DFT results

Mg2SiO4 in Fddd; DD-r2SCANH; computed band-gap energy: 8.1 eV [measured: Mg2SiO4 (forsterite, Pnma): band gap 8.4 eV (single crystal)]
CrNi$_{5}$ in F$\bar{4}$3m; HSE06 (remark: not the ground state); computed band-gap energy: 0.0 eV
SiGe in R-3m, +0.75% biaxial strain in the (0001) plane; B1WC; computed band-gap energy: 1.1 eV [measured: Si0.5Ge0.5 (alloy, amorphous): optical gap 1.43 eV (film, hydrogenated a-Si,Ge:H, about 50 at.% Ge, magnetron sputtered, Tauc plot)]
As$_{2}$S$_{2}$Se in R3m, fixed Sb$_{2}$S$_{2}$Se cell; M08-SO; computed band-gap energy: 2.7 eV [measured: unstrained As2S2Se (amorphous): optical gap 2.1 eV]
In$_{4}$Se$_{5}$S in Cm, -1.2% axial strain in the [010] direction; LDA (remark: doubtful: the gap is so narrow that the bands may be crossed or inverted); computed band-gap energy: 0.1 eV
PdNiSn$_{4}$ in P4/mmm, under 2 GPa pressure; LDA; computed band-gap energy: 0.0 eV
HgZn$_{7}$S$_{4}$Se$_{4}$ in P3m1; HSE06; computed band-gap energy: 1.3 eV
IrPd$_{2}$Zn in I4/mmm; HSE06; computed band-gap energy: 0.0 eV
PdAg7 in Fm-3m; LDA+SOC; computed band-gap energy: 0.0 eV
CdZn$_{2}$S$_{3}$ in P31m; HSEsol; computed band-gap energy: 2.7 eV
Ba$_{3}$Ca in Fm$\bar{3}$m; HSE03; computed band-gap energy: 0.0 eV
Hg$_{3}$Cd$_{2}$Se$_{5}$ in R3m; HSE06; computed band-gap energy: 0.3 eV